compound, symmetry, system, method, remark, result
Ni₂TiZrGe₂, "R3m, no. 160", -, PBEsol, -, orientationally averaged effective hole mass (harmonic average) 0.731 m_0; isotropic shear modulus μ (Hill approximation) 87.33 GPa; aggregate Young's modulus Y (VRH) 220.7 GPa; C11 275.5 GPa; C12 95.69 GPa
YPSe₄, "P1̄, no. 2", -, HSE06+D3(BJ), doubtful, orientationally averaged effective hole mass (harmonic average) 1.061 m_0
ZnInLaTe₃, "P2₁/m, no. 11", -, PBEsol, -, orientationally averaged effective hole mass (harmonic average) 0.499 m_0; isotropic shear modulus μ (Hill approximation) 15.06 GPa; aggregate Young's modulus Y (VRH) 37.24 GPa; isotropic Poisson ratio (VRH) 0.236; polycrystalline longitudinal sound velocity 2.739 km/s
PbMgSSe, "P6̄m2, no. 187", -, SCAN, -, orientationally averaged effective hole mass (harmonic average) 0.342 m_0
Zr₄S₇Se, "Cm, no. 8", "2D sheet, 1-layer slab", TASK, -, orientationally averaged effective hole mass (harmonic average) 0.295 m_0
B₄PAsSb₂, "R3m, no. 160", -, PBEsol, -, orientationally averaged effective hole mass (harmonic average) 0.236 m_0; isotropic shear modulus μ (Hill approximation) 104.9 GPa; aggregate Young's modulus Y (VRH) 245.3 GPa; C11 269.7 GPa; C12 53.33 GPa
epsilon-indium monoselenide, -, "2D sheet, 3-layer slab", rev-vdW-DF2, -, orientationally averaged effective hole mass (harmonic average) 1.491 m_0
MgCa₂BaSi₂O₈, "P3̄, no. 147", -, optPBE-vdW, doubtful, orientationally averaged effective hole mass (harmonic average) 4.077 m_0
Pb₅STe₄, "R3̄m, no. 166", -, r²SCAN, -, orientationally averaged effective hole mass (harmonic average) 0.141 m_0
ScIn₅N₆, "Pmm2, no. 25", -, PBEsol, doubtful: the gap is so narrow that the bands may be inverted, orientationally averaged effective hole mass (harmonic average) 0.160 m_0
Be2HgZnSeTe3, Pmm2, -, PBEsol, -, orientationally averaged effective hole mass (harmonic average) 0.216 m_0; isotropic shear modulus μ (Hill approximation) 27.07 GPa; aggregate Young's modulus Y (VRH) 69.85 GPa; highest Gamma-point phonon wavenumber of the calculated cell 473.9 cm^-1; Hg₃ZnSeTe₃–Be₃ZnSeTe₃ mixing energy (Pmm2 endmembers as reference) 24.58 meV/atom; isotropic Poisson ratio (VRH) 0.290
In₂Al₂Ga₄TeSe₃S₄, "Cm, no. 8", -, rev-vdW-DF2, -, orientationally averaged effective hole mass (harmonic average) 0.329 m_0; Ga₂AlInSe₂S₂–Ga₂AlInTe₂S₂ mixing energy (P3m1 endmembers as reference) 2.642 meV/atom
PdN₂O₆, "P2₁/c, no. 14", -, HSE06, doubtful, orientationally averaged effective hole mass (harmonic average) 4.166 m_0
TaS₂H, "R3m, no. 160", -, rev-vdW-DF2, -, orientationally averaged effective hole mass (harmonic average) 0.915 m_0; isotropic shear modulus μ (Hill approximation) 37.78 GPa; aggregate Young's modulus Y (VRH) 93.34 GPa; C11 240.9 GPa; C12 71.78 GPa
AlGa₃Sb₂As₂, "Amm2, no. 38", -, r²SCAN, -, orientationally averaged effective hole mass (harmonic average) 0.091 m_0; Ga₃AlSb₄–Ga₃AlAs₄ mixing energy (Amm2 endmembers as reference) 37.01 meV/atom
CdCl2, R-3m, "sheet, 1 layer", rev-vdW-DF2, doubtful, orientationally averaged effective hole mass (harmonic average) 1.085 m_0
CdK₂GeSe₄, "I4̄2m, no. 121", -, LDA, -, orientationally averaged effective hole mass (harmonic average) 0.908 m_0
TiK₂BrCl₅, "I4mm, no. 107", -, PBEsol, doubtful, orientationally averaged effective hole mass (harmonic average) 1.109 m_0
Na6AsPS8, Pm, -, r²SCAN, doubtful, orientationally averaged effective hole mass (harmonic average) 4.702 m_0
NbK₃Se₂Te₂, "Fmm2, no. 42", -, r2SCAN+D3(BJ), -, orientationally averaged effective hole mass (harmonic average) 0.763 m_0
YHBrI, "P3̄m1, no. 164", "2D sheet, 3-layer slab", LDA, -, orientationally averaged effective hole mass (harmonic average) 0.940 m_0
BaLi₂SiSSe₃, "Cm, no. 8", -, PBEsol, -, orientationally averaged effective hole mass (harmonic average) 0.713 m_0; isotropic shear modulus μ (Hill approximation) 19.90 GPa; aggregate Young's modulus Y (VRH) 51.03 GPa; isotropic Poisson ratio (VRH) 0.282; polycrystalline longitudinal sound velocity 4.094 km/s; transverse wave speed cT in a polycrystalline solid 2.255 km/s
Bi₂PoSe₂, "R3m, no. 160", "2D sheet, 2-layer slab", r2SCAN+rVV10, -, orientationally averaged effective hole mass (harmonic average) 0.628 m_0
GaB₅N₆, "P6̄2m, no. 189", -, rev-vdW-DF2, doubtful, orientationally averaged effective hole mass (harmonic average) 0.952 m_0
CdNa₂Br₃Cl, "Amm2, no. 38", -, PBEsol, doubtful, orientationally averaged effective hole mass (harmonic average) 1.507 m_0
SnPbSTe, "Cm, no. 8", -, r²SCAN, -, orientationally averaged effective hole mass (harmonic average) 0.204 m_0
SbAs₃Se₆, "Pmc2₁, no. 26", -, rev-vdW-DF2, -, orientationally averaged effective hole mass (harmonic average) 0.403 m_0; Sb₂Se₃–As₂Se₃ mixing energy (Pnma endmembers as reference) 7.703 meV/atom
Al5PSb2As2, Cm, -, SCAN, -, orientationally averaged effective hole mass (harmonic average) 0.322 m_0
CsRb3Li2Sb2, Pm, -, vdW-DF-C09, doubtful, orientationally averaged effective hole mass (harmonic average) 2.117 m_0
AuAgB₂O₄, "C2, no. 5", -, N12, -, orientationally averaged effective hole mass (harmonic average) 1.915 m_0
CaZnAsCl, R-3m, -, rVV10, -, orientationally averaged effective hole mass (harmonic average) 0.284 m_0; isotropic shear modulus μ (Hill approximation) 20.87 GPa; aggregate Young's modulus Y (VRH) 52.43 GPa; C11 88.88 GPa; C12 29.15 GPa
ScKRbSbTe₄, "P2/m, no. 10", -, mBEEF, doubtful, orientationally averaged effective hole mass (harmonic average) 0.346 m_0